{"compound": "unsupported 6-cation-layer ZrO2 (010) slab cleaved from the antipolar Pbca phase", "system": "hkl in the 10.1 × 5.3 × 5.1 Å cell setting, 2 HF/51 Å² adsorbed on each face", "method": "one-shot HSE06 on r2SCAN+rVV10 orbitals and geometries", "remark": "not checked against measurements", "surface energy γ (mean of both faces, relative to the crystal and free HF at 0 K) [J m-2]": 0.1, "formation energy relative to monoclinic P21/c bulk and gas-phase HF at 0 K [meV per cation]": 74.7, "polymorph energy of the bulk from which the slab was cut, measured from the monoclinic (P21/c) bulk [meV per cation]": 54.5}
{"compound": "zincite (ZnO)", "system": "In_{Zn}-N_{O}, charge +1, spin 1/2, about C1 symmetry, nucleus: O with 4 Zn at 1.96 to 2.05 Å, 3.19 Å from the atom with the most spin", "method": "r2SCAN on HSE06 geometries", "remark": "in a test radical the isotropic part was over 25% off the all-electron value", "isotropic hyperfine interaction with the oxygen-17 nucleus [MHz]": -8.21, "¹⁷O dipolar hyperfine coupling T (A∥ = a_iso + 2T) [MHz]": -8.62}
{"compound": "β-Si3N4 (0001) slab with 6.0 surface NH2 and 6.0 surface NH per square nanometer", "system": "etch step (*N)SiF3 + HF(g) → *NH + SiF4(g) (HF breaking the last Si-N back bond; once the site has reacted with 2 HF; the site also has a dative bond), A = 1.50 nm² per surface cell", "method": "RPBE//r2SCAN+rVV10", "remark": "r2SCAN+rVV10 missed its lab check on barriers; a higher saddle may lie on the way; other bonds change too; the reference surface relaxed to a lower form; the saddle covers only a later part of the step", "activation barrier relative to the adsorbed state [eV]": 1.01, "transition state energy with respect to the separated reactants [eV]": 0.44, "overall activation barrier including product desorption (maximum energy increase from any state to a subsequent one) [eV]": 1.01}
{"compound": "Al7BN8", "space_group": "No. 8", "system": "Pt_{i}, ordered phase of the alloy", "method": "r²SCAN", "Bader charge on Pt for defect charge state q = +4 [e]": 0.90, "Bader charge on Pt for defect charge state q = +2 [e]": 0.09, "Bader charge on Pt for defect charge state q = +1 [e]": -0.21, "Bader charge on Pt for defect charge state q = 0 [e]": -0.62, "Bader charge on Pt for defect charge state q = -2 [e]": -1.57}
{"compound": "α-cristobalite SiO2(101) slab bearing 4.9 single silanols (≡Si-OH) per square nanometer of surface", "system": "band of the O-H stretch of weakly hydrogen-bonded OH bonded to Si (the lower in wavenumber of 2 such; one mode per cell) at the reacting site after the step O-SiMe3* + [AlMe2(OiPr)]2 → O-Al2Me3(OiPr)2* + SiMe4 (earlier: SiMe3(NMe2) binds at O-H and loses NMe2 as HNMe2), A_cell = 1.6 nm²", "method": "GGA-PBEsol", "remark": "not checked against measurements; the product may have lower forms", "IIR per cell (E ⊥ surface) [km/mol]": 130}
{"compound": "ZnGaInO4", "space_group": "No. 10", "system": "Hf_{In}-v_{Ga}, ordered cation arrangement, at the In site with 6 O nearest neighbours, mean distance 2.19 Å, net magnetization 3 μB in charge state +3 and 2 μB in charge state +2", "method": "r²SCAN", "remark": "the same atoms are lower as another defect; the spin is unsure; one charge would lose its carrier to a band; this method missed its lab check", "charge-state transition level (+3/+2) referenced to the VBM [eV]": -0.21, "charge-state transition level (+3/+2) under the CBM [eV]": 2.00}
{"compound": "rocksalt MgO with 4 Mg replaced by Zn in a supercell of 16 formula units", "system": "quasi-random site occupation (one cell), zero-stress geometry", "method": "GGA-PBEsol", "remark": "not checked against measurements", "total energy referenced to 0.75 NaCl-type MgO plus 0.25 wurtzite-type ZnO [meV per formula unit]": 47.5}
{"compound": "luzonite Ga3AlAs4", "space_group": "P-43m", "system": "Na on Al's site, an ordered alloy", "method": "HSE", "PL band width W(300 K) for electron capture by the -1 state [eV]": 0.31}
{"compound": "wurtzite AlN", "space_group": "No. 186", "system": "Mn_{Al}, charge 0, spin 2, about C3v symmetry, nucleus: N with 1 Mn at 1.91 Å and 3 Al at 1.91 Å, 1.91 Å from the atom with the most spin", "method": "DD-PBE0 on HSE06 geometries", "¹⁴N isotropic hyperfine coupling constant [MHz]": -3.29, "nitrogen-14 anisotropic hyperfine parameter (A∥ − a)/2 [MHz]": -1.84, "¹⁴N nuclear quadrupole coupling constant [MHz]": 1.84, "site spin magnetisation (Voronoi-cell integration) [electrons]": -0.074}
{"compound": "hydroxylated m-HfO2 (-111) bearing 2.3 on-top and 2.3 bridge-bonded OH/nm², after replacement of OH by Cl at 4.6/nm²", "system": "one impact of a neutral 25 eV Ar atom, normal incidence, aimed 0.1 Å from the highest Hf atom, on a line passing 1.97 Å from an Cl 1.2 Å above the top and 0.10 Å from an Hf 0.3 Å below the top, slab at 0 K", "method": "r2SCAN molecular dynamics", "remark": "the total energy wasn't well conserved; one trajectory, not a mean", "E_kin of the remaining atoms at the final time step (388 fs) [eV]": 5.02, "final ΔE_pot (t = 388 fs) [eV]": 6.07, "energy extracted by the damping forces emulating the rest of the solid over the whole 388 fs run [eV]": 3.87}
{"compound": "one Ta adatom at the A step of Pd(111), the step with a square microfacet", "method": "transition-state theory on r2SCAN+rVV10 with PBEsol's prefactor", "remark": "this method missed its lab check on barriers; the adatom is metastable, as it's lower once it enters or rearranges the surface; the program warned about an electronic state; the slab's magnetism may be an artefact; the prefactor is assumed, and may be tenfold off", "single-path rate of adatom descent at the step via atomic exchange at 25 °C [s⁻¹]": 3.6e+06, "single-path rate of adatom descent at the step via atomic exchange at 100 °C [s⁻¹]": 5.6e+07, "single-path rate of adatom descent at the step via atomic exchange at 250 °C [s⁻¹]": 1.3e+09, "single-path rate of adatom descent at the step via atomic exchange at 400 °C [s⁻¹]": 7.4e+09}
{"compound": "β-phase ZrF4(100)", "system": "reaction Zr* + F* + iPrOH(g) → Zr(OiPr)* + HF(g) at a top Zr atom (originally bonded to 6 F), A = 1.54 nm² per surface cell", "method": "rev-vdW-DF2//r2SCAN+rVV10", "remark": "not checked against measurements", "ΔE_rxn for the ligand-uptake step [eV]": -0.19}
{"compound": "V_Ga-H complex near the interface of Al2O3 on GaN(0001)", "system": "0.8 Å deep in GaN, interface 1, Ga-face (0001) GaN/Al2O3", "method": "HSE", "remark": "one site in one model", "total spin magnetization in charge state -2 [Bohr magnetons]": 0.00, "length of the shortest bond formed by the H atom, with N, charge state -2 [Å]": 1.028, "q_IAO(H), charge state -2 [e]": 0.33}
{"compound": "gaseous SeS2", "system": "name: selenium disulfide", "method": "binary-encounter-Bethe (BEB) theory on G0W0 levels//ωB97X-D3(BJ)", "remark": "not checked against measurements; spin-contaminated", "E(σ_max) for electron-impact ionization [eV]": 58}
{"compound": "interface between Si4O5N2 and Si(001)", "system": "Si dangling bond (backed by three Si, a model of the Pb1 centre) with added CH3 near the interface, located in Si, interface 2 at a distance of 1.1 Å", "method": "HSE", "remark": "one site in one model; its depth differs with its charge", "total spin magnetization in charge state 0 [Bohr magnetons]": 0.00}
{"compound": "gas-phase abstraction Co(Me-amd)2 + H → Co(CH3NC(CH2)NCH3)(Me-amd) + H2", "system": "Me-amd: N,N'-dimethylacetamidinate", "method": "PBE0-D3(BJ)//ωB97X-D3(BJ)", "remark": "the same calculation in ωB97M-V missed its lab check on transition metals' reaction enthalpies; a ground state's spin is unsure", "enthalpy of reaction at 298 K [kJ/mol]": -20.6}
{"compound": "aqueous cleavage of the Zn-O bond of Zn(OH)(H2O)2-OSn(OH)3 (a cluster model of an oxide of In, Ga, Zn or Sn, such as IGZO or ITO) by F⁻", "system": "extra explicit waters: 3, etchant: 1 M, path: new group binds to the metal first", "method": "ωB97M-V/SMD//B3LYP-D4", "remark": "this method missed its lab check; includes the metal's uptake of water; the metal may hold too few waters; forms with a further bridge, which can be much lower, were left out", "electronic energy change from the separated reactants to the first transition state (forming the Zn-F bond) [kJ/mol]": -155.5}
{"compound": "reaction MoHCp(CO)3* → MoH(cyclo[CCHCHCHCH])(CO)3* + H* on Mo(110) precovered with 11.4 H per nm²", "system": "lateral cell area: 1.75 nm²", "method": "harmonic transition-state theory on r2SCAN+rVV10//rev-vdW-DF2", "remark": "the same calculation in rev-vdW-DF2 missed its lab check on clean surfaces' barriers; it may split as it lands; the barrier may be far too high, as the path may not begin at the reactant's lowest pose; may be too fast, as any rise to the separated fragments isn't counted", "log10(kf/s⁻¹) at 200 °C": -7.4, "log10(kf/s⁻¹) at 300 °C": -3.9, "log10(kf/s⁻¹) at 400 °C": -1.3}
{"compound": "amorphous mixed oxide of indium, gallium and zinc in the atomic proportions 1:2:1", "system": "In atom (neighbours O at 2.06, 2.08, 2.10 and 2.10 Å; nearest metal Ga at 3.19 Å; 3.4 Å from the defect) at interstitial H (charge +1; as a hydroxyl; nearest metals Ga at 2.4 Å, Zn at 2.6 Å, Ga at 2.7 Å, Ga at 3.3 Å and In at 3.4 Å)", "method": "LAK on r2SCAN geometries", "remark": "such values missed their lab check, which had only other elements; a learned potential made the glass", "¹¹⁵In quadrupolar coupling constant C_Q [MHz]": 183, "electric field gradient asymmetry parameter": 0.83}
{"compound": "wurtzite GaN", "space_group": "P63mc", "system": "Cd on Ga's site next to Mg on Ga's site, charge -1, spin 1/2, about Cs symmetry, nucleus: N with 3 Ga at 1.91 to 1.92 Å and 1 Mg at 2.05 Å, 3.11 Å from the atom with the most spin", "method": "HSE", "spin-up minus spin-down p occupation in the atom's PAW sphere [electrons]": 0.037}
{"compound": "the aqueous cleavage of the Si-C bond of SiF3-CH2F (a cluster model of a low-k film, as made or after a plasma) by F⁻", "system": "3 further explicit waters, etchant at 1 mol/L, associative path", "method": "ωB97M-V/SMD//B3LYP-D4", "remark": "this method missed its lab check", "ΔG for forming the first intermediate, an adduct, from the separate reactants at 25 °C [kJ/mol]": -36.0, "ΔG(separated reactants → transition state 2) for forming the Si–O bond at 25 °C [kJ/mol]": -18.0, "G_rel of intermediate 2 (adduct, 25 °C, reference: reactants at infinite separation) [kJ/mol]": -25.1, "third-transition-state Gibbs energy measured from the separated reactants, for breaking of the Si-C bond and transfer of H, 25 °C [kJ/mol]": 83.6, "Gibbs free energy change from the separated reactants to the product complex at 25 °C [kJ/mol]": -141.2}
{"compound": "bixbyite In2O3", "system": "Sn_{In}-O_{i}, most stable geometry for each charge state", "method": "DD-r2SCAN", "remark": "not checked against measurements", "ΔV_rel (q = +1, EF = EV) [Å^3]": 6.2, "relaxation volume for q = +1, EF at the CBM [Å^3]": 11.9, "minimum dE_f/dε over defect orientations for biaxial tensile strain in the (001) plane, q = +1, EF at the VBM [meV/%]": -99, "biaxial strain coefficient of the defect formation energy ((001) plane, tensile positive), highest value over all orientations, charge state +1, Fermi energy at the valence-band edge [meV/%]": -39, "dE_f/dε for uniaxial stress ∥ [110] (ε > 0 in tension, q = +1, EF = E_VBM, min. over orientations) [meV/%]": -86, "maximum strain derivative of the defect formation energy over orientations, uniaxial tension along [110], charge state +1, Fermi level at the VBM [meV/%]": 17}
{"compound": "single Ti impurity in carbon-doped silicon oxide (SiCOH) with 25% CH2 bridging", "system": "lowest-energy site per supercell, averaged over supercells", "method": "r²SCAN", "remark": "not checked against measurements; the glass is a bond-switching model", "charge-state transition level (+2/+1) referenced to the VBM [eV]": 1.65, "charge-state transition level (+1/0) referenced to the VBM [eV]": 3.30}
{"compound": "a shorted capacitor of tetragonal (P4mm) PbZr0.5Ti0.5O3 (001) between Ag(001) electrodes", "system": "16 cation planes thick, ending in (Zr,Ti)O2 below and PbO above, ordered alloy, fcc Ag strained to fit the film, single domain, polarized away from the top interface, at the interface that the polarization points away from", "method": "r2SCAN+rVV10", "remark": "not checked against measurements; an interface reacted", "areal density of O(film)–Ag(electrode) contacts [per nm²]": 12.6, "smallest interatomic separation between film-side O and electrode-side Ag [Å]": 2.47, "average contact length d_avg from oxygen in the film to silver in the electrode [Å]": 2.47, "areal density of Pb(film)–Ag(electrode) contacts [per nm²]": 25.2, "smallest interatomic separation between film-side Pb and electrode-side Ag [Å]": 3.22, "average contact length d_avg from lead in the film to silver in the electrode [Å]": 3.22}